We ran rev-vdW-DF2 on the band of the Si-O stretch of OH bonded to Si (one mode per cell) at the reacting site after the step O-Hf(C5H5)(NMe2)(OH)* + H2O → O-Hf(C5H5)(OH)2* + HNMe2 (earlier: HfCp(NMe2)3 binds at O-H and loses NMe2 as HNMe2, then H2O replaces the grafted group's NMe2 with OH, releasing HNMe2) on hydroxylated α-cristobalite SiO2(101) (single silanols, 4.9 OH/nm²) (1.6 nm² cell) (remark: the product may have lower forms) and found that its average bond length for the stretching mode is 1.632 angstrom.